Computed values

G0W0@ωB97X-D3(BJ)//ωB97X-D3(BJ) predicts that gaseous Ru(NH2)(hfac)(CO)2 (name: amidodicarbonyl(hexafluoroacetylacetonato)ruthenium) (remark: not checked against measurements) has a binding energy of the occupied level numbered 1 from the HOMO, degenerate sets counted once of 8.7 eV, a binding energy of the occupied level numbered 2 from the HOMO, degenerate sets counted once of 9.8 eV, a binding energy of the occupied level numbered 3 from the HOMO, degenerate sets counted once of 9.9 eV, a binding energy of the occupied level numbered 4 from the HOMO, degenerate sets counted once of 10.4 eV, a binding energy of the occupied level numbered 5 from the HOMO, degenerate sets counted once of 10.8 eV and a binding energy of the occupied level numbered 6 from the HOMO, degenerate sets counted once of 11.6 eV.